Crystal & Case & Method & Length of the Mo–Mo bond that lengthens most under the load, at 0% strain [angstrom] & max. cavity radius r$_{max}$ (to nearest nucleus, ε = 0%) [angstrom] \\
\hline
the Σ11 (332)[1-10] symmetric tilt grain boundary in bcc Mo & pulled along its normal at 0 K with the lateral lattice held, 38-site bicrystal 4.5 Å across at its narrowest with boundaries 13 Å apart, 450 eV cutoff, strain counted from the clean bicrystal's length & r2SCAN meta-GGA & 2.54 & 2.0 \\